Relaxed structures from a DFT study of a P vacancy near the interface of Al2O3 on In-terminated InP(001)

They can include metastable forms and reference structures, such as a clean host or a free molecule. Learned potentials proposed many of the starting structures, and made any amorphous part.

A periodic cell (Al58H2In56O98P47, charge -1), relaxed in r2SCAN:
261
Lattice="11.8136 0 0 0 11.8136 0 0.3338 0.4991 31.6408" pbc="T T T"
In 0.513 0.153 0.1
In 6.424 5.714 0.051
O 7.895 10.84 0.134
In 8.999 3.083 0.177
In 11.485 6.31 0.19
In 2.778 3.365 0.305
In 6.081 0.052 0.454
In 2.941 9.089 1.025
In 8.936 9.233 0.965
P 7.413 1.814 1.718
P 10.291 4.663 1.735
P 4.53 4.772 1.7
P 7.331 7.468 1.808
P 1.534 1.761 1.857
P 1.359 7.404 1.851
P 10.655 10.809 1.881
P 4.553 10.653 2.049
In 8.964 0.349 3.218
In 11.832 3.246 3.28
In 6.002 3.32 3.286
In 8.844 6.073 3.341
In 0.063 9.116 3.319
In 2.99 0.37 3.393
In 2.96 6.064 3.358
In 5.969 8.985 3.378
P 10.341 7.645 4.712
P 7.463 10.627 4.659
P 4.514 1.839 4.774
P 10.387 1.767 4.782
P 4.452 7.557 4.81
P 1.605 10.539 4.768
P 1.346 4.741 4.907
P 7.593 4.552 4.959
In 0.07 0.209 6.16
In 5.976 0.266 6.176
In 2.944 3.246 6.239
In 6.007 6.092 6.241
In 8.891 9.159 6.165
In 3.044 9.094 6.28
In 11.538 6.257 6.537
In 9.24 3.122 6.642
P 7.462 7.648 7.648
P 1.506 1.697 7.663
P 7.431 1.657 7.726
P 4.475 4.667 7.711
P 1.534 7.666 7.716
P 4.525 10.601 7.689
P 10.394 10.578 7.677
In 9.348 6.224 8.729
In 11.453 3.093 8.803
In 3.029 0.278 9.148
In 8.878 0.165 9.195
In 6.029 3.234 9.158
In 2.93 6.096 9.154
In 5.954 9.057 9.154
In 11.899 9.155 9.184
P 1.297 4.573 10.421
P 7.668 4.788 10.396
P 10.373 1.642 10.646
P 4.5 1.768 10.614
P 4.478 7.546 10.606
P 10.426 7.638 10.618
P 1.56 10.622 10.649
P 7.402 10.515 10.666
In 2.884 3.228 11.952
In 8.928 3.242 11.998
In 6.093 6.108 11.989
In 2.989 9.037 12.038
In 5.971 0.277 12.081
In 11.868 6.103 12.059
In 8.91 9.044 12.097
In 11.866 0.225 12.152
P 4.484 4.649 13.431
P 7.469 1.791 13.518
P 4.468 10.535 13.456
P 1.507 1.794 13.567
P 10.398 4.638 13.592
P 7.494 7.549 13.614
P 1.515 7.604 13.574
P 10.348 10.532 13.601
In 3.03 0.244 14.875
In 5.997 9.151 14.93
In 8.914 0.304 15.021
In 5.903 3.178 14.986
In 3.044 6.102 14.964
In 11.839 3.2 15.141
In 8.953 6.05 15.141
In 11.77 8.997 15.082
P 1.406 10.728 16.34
P 4.636 1.471 16.419
P 4.61 7.575 16.411
P 7.288 10.758 16.436
P 1.594 4.699 16.546
P 10.398 1.651 16.634
P 7.393 4.556 16.596
P 10.491 7.425 16.724
In 2.965 9.108 17.42
In 8.818 9.107 17.519
In 3.037 2.921 17.632
In 6.316 6.42 17.94
In 8.806 2.975 18.132
In 0.314 0.42 18.152
O 1.489 7.939 18.348
In 6.029 0.333 18.426
In 0.489 6.142 18.424
O 7.292 8.095 18.585
O 1.493 2.016 18.767
O 7.753 1.386 19.134
O 4.414 3.297 19.147
H 9.553 4.046 19.271
O 2.659 10.133 19.291
O 8.602 10.226 19.345
O 4.298 0.661 19.748
O 3.334 5.968 19.662
Al 1.294 8.985 19.732
O 5.608 10.224 19.797
O 0.663 4.58 19.892
Al 7.118 9.279 19.903
Al 4.561 4.805 19.985
O 6.036 5.811 19.954
O 11.401 9.334 19.986
O 11.51 11.78 20.085
Al 1.086 2.901 20.225
Al 10.073 10.644 20.313
Al 3.952 10.824 20.309
O 11.697 6.935 20.621
Al 4.344 2.212 20.733
Al 7.922 1.404 20.945
O 11.376 2.455 21.005
O 6.212 2.165 21.119
Al 3.039 6.784 21.138
O 2.232 8.311 21.091
O 2.556 2.911 21.22
O 9.489 0.438 21.327
Al 0.394 5.479 21.38
O 7.121 8.218 21.375
Al 6.156 6.7 21.526
Al 10.932 8.324 21.491
O 4.709 4.002 21.579
O 9.533 9.533 21.599
O 8.491 3.045 21.695
Al 11.339 0.78 21.783
O 3.147 10.629 21.979
Al 10.217 3.24 22.134
Al 6.652 3.66 22.12
O 2.06 5.624 22.125
O 4.494 6.887 22.133
O 7.261 11.941 22.134
O 4.232 1.156 22.339
O 10.874 4.874 22.393
O 1.201 0.887 22.546
O 6.871 5.427 22.549
Al 3.02 4.053 22.586
O 9.822 7.374 22.63
Al 2.122 9.237 22.619
Al 8.43 8.557 22.674
O 0.302 9.042 22.675
Al 5.907 1.053 22.809
Al 8.909 11.509 23.006
Al 2.814 12.112 22.995
O 10.805 11.452 23.201
O 10.926 2.294 23.457
O 6.444 2.662 23.57
Al 10.191 6.004 23.645
O 1.565 3.703 23.764
O 2.843 8.085 23.785
O 4.102 4.724 23.874
O 8.499 9.973 23.855
Al 0.981 2.019 23.957
Al 3.773 6.543 23.977
O 7.566 7.696 24.02
Al 11.728 10.209 23.976
O 8.767 1.103 24.156
Al 7.161 6.009 24.25
O 1.746 10.319 24.232
O 8.872 5.182 24.448
O 2.743 1.206 24.545
O 6.092 0.419 24.585
O 11.662 6.341 24.598
Al 7.264 1.729 24.802
Al 1.128 5.083 24.87
O 5.272 6.839 24.856
Al 10.227 1.635 25.11
Al 8.131 8.949 25.29
Al 2.357 8.957 25.252
O 12.015 1.405 25.416
Al 4.982 4.522 25.393
O 6.72 4.75 25.421
O 2.561 5.939 25.383
O 10.949 9.555 25.411
O 6.319 9.558 25.587
O 9.398 7.582 25.766
Al 8.453 4.126 25.911
Al 11.316 7.751 25.88
O 10.154 3.316 25.992
Al 3.646 1.37 26.067
O 4.569 2.936 26.137
Al 5.368 8.155 26.059
Al 6.04 11.235 26.064
O 7.766 2.491 26.248
O 1.199 8.305 26.384
O 3.688 8.735 26.367
O 9.683 0.461 26.498
O 0.996 4.264 26.454
O 4.525 11.793 26.748
O 8.547 9.723 26.896
Al 10.228 10.514 26.89
Al 0.712 0.961 27.003
O 4.458 5.306 27.009
Al 2.577 5.073 27.148
O 11.056 6.523 27.21
O 12.029 11.158 27.244
O 2.353 1.421 27.315
Al 11.371 3.583 27.258
Al 9.29 6.642 27.253
O 6.523 7.445 27.254
O 6.897 12.079 27.416
O 8.602 5.048 27.451
Al 8.384 1.286 27.606
Al 2.561 8.076 27.758
Al 4.776 3.626 27.903
O 11.504 1.983 28.049
O 1.888 6.414 28.112
Al 5.518 6.315 28.277
Al 7.624 8.867 28.26
O 3.033 3.775 28.366
O 10.777 9.423 28.426
O 4.119 7.53 28.549
O 4.854 2.055 28.638
O 6.121 4.616 28.648
Al 12.05 6.129 28.578
O 6.043 9.677 28.624
Al 5.359 12.143 28.553
O 8.807 7.48 28.669
O 8.522 2.681 28.762
O 11.659 4.421 28.837
Al 0.379 10.36 28.785
Al 3.034 1.905 28.95
Al 7.85 4.258 28.931
O 1.97 9.512 28.867
O 9.198 12.135 29.056
O 3.659 11.928 29.346
Al 10.655 1.223 29.441
Al 5.14 8.542 29.582
Al 9.977 8.408 29.692
O 11.429 7.104 29.824
O 8.442 9.552 29.761
O 11.787 11.708 29.909
O 6.082 7.077 29.951
Al 2.992 10.492 29.992
Al 8.038 11.218 30.023
O 6.433 12.023 30.035
O 1.724 2.145 30.16
Al 0.573 3.502 30.206
O 8.096 4.841 30.633
O 10.905 2.494 30.739
O 4.142 9.36 30.727
H 4.266 3.133 30.861
O 1.283 4.759 31.214
O 10.366 8.478 31.437
O 2.099 10.84 31.457

A periodic cell (Al58H2In56O98P47, charge -1), relaxed in r2SCAN:
261
Lattice="11.8136 0 0 0 11.8136 0 0.3338 0.4991 31.6408" pbc="T T T"
In 6.476 5.744 0.02
In 0.484 0.124 0.129
O 7.934 10.868 0.117
In 9.004 3.084 0.182
In 11.47 6.346 0.2
In 2.747 3.312 0.255
In 6.102 0.058 0.451
In 2.929 9.101 1.032
In 8.97 9.289 0.99
P 4.526 4.775 1.533
P 7.451 1.791 1.731
P 10.294 4.674 1.733
P 7.375 7.502 1.799
P 1.501 1.735 1.857
P 1.338 7.426 1.866
P 4.562 10.655 2.039
P 10.671 10.793 2.037
In 5.909 3.296 3.135
In 3.06 6.079 3.212
In 11.801 3.218 3.277
In 8.876 6.105 3.346
In 2.961 0.334 3.389
In 9.002 0.414 3.356
In 6.002 9.011 3.368
In 11.846 9.014 3.473
P 4.589 1.75 4.708
P 1.601 4.614 4.698
P 4.387 7.638 4.745
P 7.552 10.552 4.705
P 7.343 4.662 4.756
P 1.527 10.597 4.822
P 10.458 7.385 4.941
P 10.286 1.994 4.963
In 6.035 0.213 6.169
In 11.811 0.322 6.207
In 3.075 3.159 6.181
In 5.89 6.176 6.188
In 8.969 9.038 6.222
In 3 9.139 6.278
In 0.182 5.791 6.538
In 8.797 3.555 6.597
P 1.559 1.734 7.654
P 7.401 1.702 7.712
P 4.474 4.67 7.701
P 1.57 7.625 7.712
P 7.408 7.616 7.654
P 4.527 10.604 7.683
P 10.394 10.582 7.678
In 0.142 3.607 8.742
In 8.825 5.748 8.754
In 2.977 0.223 9.143
In 11.809 9.027 9.14
In 8.968 0.303 9.152
In 5.903 3.147 9.184
In 3.062 6.191 9.19
In 6.005 9.125 9.158
P 10.515 1.925 10.411
P 10.282 7.397 10.418
P 1.545 4.72 10.613
P 7.399 4.657 10.609
P 1.463 10.561 10.593
P 7.498 10.593 10.618
P 4.436 1.679 10.654
P 4.541 7.651 10.656
In 11.832 0.331 12
In 8.968 3.21 11.992
In 8.938 8.973 11.974
In 2.948 9.081 12.038
In 6.005 0.25 12.08
In 2.968 3.208 12.068
In 6.001 6.151 12.125
In 11.821 6.151 12.054
P 7.492 1.777 13.514
P 4.464 10.544 13.454
P 10.352 10.549 13.464
P 1.478 1.778 13.558
P 10.394 4.647 13.589
P 4.477 4.655 13.559
P 1.487 7.633 13.571
P 7.519 7.589 13.616
In 3.021 0.25 14.871
In 5.993 9.162 14.93
In 8.92 0.253 14.976
In 5.959 3.175 15.027
In 2.976 6.116 15.004
In 11.757 9.069 15.036
In 11.822 3.194 15.136
In 8.963 6.071 15.14
P 1.407 10.739 16.346
P 4.632 1.478 16.419
P 4.6 7.577 16.407
P 7.282 10.766 16.431
P 10.389 1.616 16.605
P 7.431 4.571 16.619
P 1.548 4.697 16.571
P 10.5 7.472 16.696
In 2.959 9.109 17.422
In 8.808 9.116 17.514
In 3.031 2.933 17.632
In 6.308 6.426 17.942
In 8.831 2.955 18.126
In 0.309 0.43 18.151
In 6.025 0.342 18.427
In 0.457 6.16 18.439
O 1.488 7.942 18.357
O 7.286 8.101 18.584
O 1.49 2.022 18.768
O 7.754 1.386 19.134
O 4.41 3.303 19.147
H 9.617 4 19.261
O 2.662 10.137 19.294
O 8.602 10.228 19.345
O 4.294 0.666 19.749
O 3.337 5.975 19.665
Al 1.298 8.995 19.736
O 5.609 10.231 19.799
O 0.665 4.585 19.899
Al 7.117 9.284 19.905
Al 4.561 4.809 19.988
O 6.037 5.813 19.956
O 11.405 9.338 19.996
O 11.508 11.785 20.083
Al 1.085 2.906 20.227
Al 10.073 10.646 20.313
Al 3.953 10.829 20.312
O 11.682 6.931 20.62
Al 4.341 2.216 20.733
Al 7.922 1.406 20.944
O 11.376 2.457 21.008
O 6.212 2.166 21.116
Al 3.038 6.788 21.14
O 2.226 8.313 21.097
O 2.555 2.914 21.223
O 9.489 0.439 21.328
Al 0.393 5.48 21.386
O 7.119 8.221 21.375
Al 6.154 6.703 21.528
Al 10.93 8.326 21.495
O 4.709 4.004 21.58
O 9.53 9.533 21.599
O 8.492 3.047 21.693
Al 11.338 0.782 21.786
O 3.145 10.63 21.983
Al 10.217 3.242 22.136
Al 6.65 3.662 22.118
O 2.059 5.629 22.129
O 4.492 6.893 22.136
O 7.259 11.941 22.131
O 4.232 1.157 22.337
O 10.874 4.875 22.399
O 1.2 0.887 22.549
O 6.87 5.428 22.548
Al 3.017 4.056 22.589
O 9.822 7.375 22.636
Al 2.118 9.239 22.625
Al 8.428 8.557 22.675
O 0.299 9.04 22.683
Al 5.907 1.055 22.805
Al 8.906 11.509 23.005
Al 2.815 12.116 22.996
O 10.803 11.452 23.204
O 10.927 2.292 23.458
O 6.444 2.663 23.567
Al 10.192 6.006 23.651
O 1.562 3.705 23.768
O 2.838 8.086 23.791
O 4.097 4.728 23.875
O 8.496 9.972 23.855
Al 0.982 2.018 23.961
Al 3.767 6.544 23.978
O 7.561 7.694 24.02
Al 11.724 10.209 23.982
O 8.764 1.105 24.151
Al 7.165 6.006 24.248
O 1.742 10.318 24.239
O 8.871 5.18 24.447
O 2.742 1.211 24.545
O 6.091 0.419 24.579
O 11.662 6.339 24.607
Al 7.261 1.729 24.799
Al 1.128 5.081 24.881
O 5.263 6.834 24.863
Al 10.227 1.631 25.107
Al 8.125 8.948 25.29
Al 2.353 8.958 25.259
O 12.014 1.401 25.419
Al 4.976 4.539 25.399
O 6.718 4.753 25.423
O 2.561 5.937 25.395
O 10.948 9.558 25.42
O 6.312 9.557 25.579
O 9.395 7.581 25.766
Al 8.451 4.125 25.909
Al 11.313 7.752 25.887
O 10.152 3.313 25.989
Al 3.644 1.377 26.069
O 4.563 2.947 26.137
Al 5.361 8.157 26.058
Al 6.033 11.234 26.056
O 7.762 2.491 26.246
O 1.195 8.303 26.391
O 3.682 8.733 26.376
O 9.679 0.458 26.488
O 0.996 4.259 26.463
O 4.519 11.792 26.739
O 8.538 9.721 26.896
Al 10.22 10.515 26.896
Al 0.712 0.961 27.009
O 4.456 5.31 27.021
Al 2.574 5.071 27.166
O 11.052 6.528 27.218
O 2.352 1.426 27.319
Al 11.365 3.578 27.259
Al 9.286 6.643 27.256
O 6.516 7.451 27.252
O 12.021 11.163 27.266
O 8.603 5.046 27.448
O 6.893 12.076 27.407
Al 8.38 1.282 27.597
Al 2.551 8.072 27.766
Al 4.78 3.622 27.906
O 11.498 1.978 28.055
O 1.875 6.412 28.127
Al 5.517 6.318 28.281
Al 7.604 8.864 28.255
O 3.041 3.777 28.387
O 10.766 9.421 28.428
Al 5.359 12.127 28.549
O 4.858 2.044 28.626
Al 12.035 6.124 28.592
O 4.111 7.526 28.558
O 6.019 9.691 28.608
O 6.124 4.617 28.656
O 8.796 7.481 28.67
O 8.522 2.673 28.758
O 11.64 4.415 28.835
Al 0.364 10.357 28.804
Al 7.856 4.254 28.926
O 1.956 9.508 28.877
Al 3.038 1.898 28.958
O 9.197 12.123 29.035
O 3.659 11.92 29.343
Al 10.642 1.218 29.443
Al 5.131 8.552 29.578
Al 9.957 8.418 29.696
O 11.39 7.088 29.837
O 8.416 9.547 29.757
O 6.102 7.102 29.933
O 11.756 11.696 29.941
Al 2.986 10.489 29.993
Al 8.041 11.218 30.015
O 6.436 12.016 30.035
O 1.71 2.131 30.152
Al 0.556 3.485 30.195
O 8.123 4.845 30.62
O 10.892 2.484 30.742
O 4.134 9.358 30.732
H 4.249 2.945 30.914
O 1.276 4.738 31.196
O 10.391 8.546 31.431
O 2.09 10.838 31.455

A periodic cell (Al58H2In56O98P47, net moment 1 μB), relaxed in r2SCAN:
261
Lattice="11.8136 0 0 0 11.8136 0 0.3338 0.4991 31.6408" pbc="T T T"
In 6.461 5.742 0.006
In 0.503 0.161 0.089
O 7.915 10.885 0.11
In 9 3.086 0.155
In 2.758 3.336 0.244
In 11.49 6.344 0.181
In 6.087 0.074 0.436
In 2.943 9.117 1.013
In 8.96 9.297 0.951
P 4.53 4.786 1.563
P 7.432 1.815 1.718
P 10.293 4.68 1.709
P 1.522 1.755 1.846
P 7.341 7.528 1.761
P 1.352 7.445 1.851
P 10.653 10.86 1.948
P 4.558 10.679 2.04
In 11.813 3.237 3.235
In 5.92 3.311 3.159
In 3.052 6.099 3.223
In 8.98 0.423 3.303
In 8.849 6.125 3.267
In 2.973 0.368 3.386
In 5.994 9.028 3.356
In 0.051 9.124 3.352
P 4.555 1.803 4.741
P 1.539 4.664 4.718
P 7.519 10.601 4.69
P 7.405 4.671 4.77
P 4.412 7.632 4.759
P 10.385 7.566 4.751
P 1.545 10.61 4.806
P 10.323 1.961 4.908
In 6.024 0.259 6.168
In 11.794 0.287 6.183
In 3.038 3.238 6.197
In 5.934 6.174 6.191
In 8.929 9.087 6.188
In 11.837 6.065 6.3
In 3.008 9.137 6.264
In 8.913 3.498 6.528
P 1.564 1.7 7.64
P 7.449 1.72 7.707
P 4.51 4.665 7.7
P 1.544 7.622 7.685
P 7.481 7.578 7.657
P 4.559 10.583 7.677
P 10.401 10.559 7.675
In 9.033 5.774 8.738
In 8.911 0.205 9.131
In 3.037 6.156 9.125
In 3.027 0.188 9.154
In 5.956 3.156 9.189
In 11.835 9.035 9.155
In 6.011 9.056 9.15
In 0.247 3.024 9.312
P 10.33 7.417 10.455
P 4.465 1.686 10.643
P 10.383 1.687 10.636
P 1.546 4.713 10.637
P 7.491 4.675 10.554
P 4.516 7.59 10.629
P 1.495 10.547 10.609
P 7.466 10.537 10.633
In 8.931 8.949 12.001
In 2.971 9.041 12.043
In 5.996 0.229 12.091
In 3.005 3.182 12.103
In 8.915 3.225 12.077
In 6.029 6.122 12.089
In 11.812 6.141 12.109
In 11.867 11.998 12.15
P 7.47 1.743 13.546
P 4.468 10.517 13.459
P 10.335 10.47 13.542
P 1.496 1.756 13.578
P 4.509 4.644 13.555
P 10.401 4.624 13.622
P 1.505 7.61 13.587
P 7.512 7.553 13.617
In 6.004 9.142 14.941
In 3.038 12.036 14.894
In 8.922 0.239 15.016
In 3.002 6.097 15.016
In 5.95 3.152 15.059
In 11.768 9.006 15.096
In 11.837 3.168 15.171
In 8.956 6.053 15.166
P 4.632 1.453 16.44
P 4.609 7.565 16.416
P 1.41 10.718 16.351
P 7.283 10.744 16.444
P 10.398 1.598 16.627
P 7.426 4.553 16.632
P 1.566 4.683 16.575
P 10.494 7.432 16.73
In 2.973 9.1 17.437
In 8.818 9.103 17.536
In 3.035 2.914 17.649
In 6.314 6.416 17.956
In 8.835 2.944 18.145
In 0.325 0.403 18.175
O 1.483 7.941 18.348
In 6.026 0.327 18.452
In 0.482 6.146 18.456
O 7.284 8.098 18.59
O 1.485 2.015 18.772
O 7.753 1.38 19.139
O 4.414 3.302 19.149
H 9.625 4.008 19.257
O 2.651 10.139 19.291
O 8.594 10.232 19.348
O 3.326 5.972 19.662
Al 1.285 8.989 19.733
O 4.285 0.668 19.75
O 5.603 10.236 19.792
O 0.662 4.579 19.904
Al 7.112 9.284 19.91
Al 4.552 4.809 19.992
O 6.028 5.813 19.96
O 11.388 9.332 19.976
O 11.509 11.778 20.1
Al 1.08 2.899 20.234
Al 10.066 10.65 20.32
Al 3.942 10.831 20.315
O 11.693 6.933 20.619
Al 4.338 2.216 20.742
Al 7.916 1.407 20.953
O 11.366 2.456 21.003
O 6.207 2.167 21.117
Al 3.033 6.789 21.14
O 2.225 8.315 21.089
O 2.552 2.914 21.223
O 9.483 0.441 21.33
Al 0.391 5.48 21.392
O 7.112 8.225 21.377
Al 6.15 6.705 21.533
Al 10.924 8.326 21.489
O 4.702 4.003 21.582
O 9.527 9.533 21.597
O 8.485 3.051 21.691
Al 11.33 0.789 21.8
O 3.141 10.631 21.979
Al 10.211 3.245 22.133
Al 6.646 3.665 22.12
O 2.057 5.63 22.129
O 4.487 6.893 22.132
O 7.252 11.942 22.136
O 4.226 1.154 22.341
O 10.869 4.877 22.397
O 1.197 0.89 22.549
O 6.864 5.43 22.549
Al 3.014 4.057 22.59
O 9.817 7.376 22.627
Al 2.115 9.24 22.618
Al 8.425 8.561 22.676
O 0.295 9.049 22.67
Al 5.901 1.055 22.814
Al 8.899 11.515 23.012
Al 2.808 12.111 23.001
O 10.795 11.457 23.209
O 10.922 2.288 23.448
O 6.437 2.667 23.569
Al 10.186 6.01 23.648
O 1.558 3.71 23.766
O 2.834 8.089 23.784
O 4.094 4.731 23.875
O 8.494 9.976 23.855
Al 0.983 2.023 23.959
Al 3.764 6.548 23.978
O 7.559 7.7 24.019
Al 11.722 10.213 23.975
O 8.757 1.114 24.154
Al 7.155 6.014 24.249
O 1.742 10.326 24.228
O 8.865 5.187 24.445
O 2.739 1.213 24.546
O 6.085 0.426 24.587
O 11.659 6.347 24.599
Al 7.255 1.738 24.805
Al 1.124 5.089 24.875
O 5.265 6.842 24.855
Al 10.224 1.638 25.103
Al 2.353 8.965 25.251
Al 8.124 8.954 25.289
O 12.011 1.415 25.416
Al 4.976 4.533 25.393
O 6.715 4.756 25.422
O 2.558 5.945 25.39
O 10.947 9.562 25.413
O 6.314 9.566 25.579
O 9.393 7.589 25.761
Al 8.449 4.133 25.904
Al 11.312 7.759 25.878
O 10.149 3.321 25.983
Al 5.362 8.164 26.05
Al 3.643 1.38 26.067
O 4.562 2.947 26.137
Al 6.034 11.239 26.061
O 7.759 2.501 26.251
O 1.195 8.312 26.384
O 3.683 8.743 26.365
O 9.679 0.468 26.489
O 0.994 4.27 26.459
O 4.52 11.8 26.748
O 8.54 9.729 26.895
Al 10.221 10.522 26.887
Al 0.71 0.971 27.003
O 4.455 5.314 27.013
Al 2.573 5.081 27.155
O 11.051 6.535 27.208
Al 9.285 6.651 27.25
O 6.518 7.457 27.246
O 12.023 11.17 27.249
O 2.35 1.434 27.315
Al 11.363 3.589 27.251
O 8.603 5.054 27.444
O 6.893 12.086 27.41
Al 8.38 1.292 27.596
Al 2.553 8.082 27.755
Al 4.777 3.634 27.902
O 11.502 1.992 28.051
O 1.879 6.422 28.12
Al 5.516 6.325 28.268
Al 7.614 8.871 28.255
O 3.036 3.787 28.382
O 10.769 9.432 28.424
O 4.113 7.538 28.547
Al 5.353 12.147 28.542
O 4.855 2.061 28.632
Al 12.039 6.136 28.576
O 6.035 9.697 28.613
O 6.123 4.625 28.651
O 8.801 7.488 28.668
O 8.533 2.683 28.764
O 11.64 4.429 28.83
Al 0.369 10.368 28.786
Al 3.036 1.912 28.948
Al 7.854 4.262 28.916
O 1.959 9.519 28.867
O 9.193 12.131 29.035
O 3.653 11.938 29.343
Al 10.638 1.23 29.431
Al 5.134 8.56 29.569
Al 9.968 8.424 29.69
O 11.403 7.103 29.826
O 8.428 9.554 29.765
O 6.093 7.104 29.927
O 11.768 11.714 29.917
Al 2.984 10.502 29.982
Al 8.03 11.225 30.003
O 6.426 12.029 30.029
O 1.72 2.154 30.159
Al 0.559 3.505 30.186
O 8.115 4.853 30.615
O 10.9 2.494 30.737
O 4.138 9.373 30.721
H 4.276 3.002 30.904
O 1.276 4.757 31.198
O 10.396 8.536 31.432
O 2.092 10.853 31.45
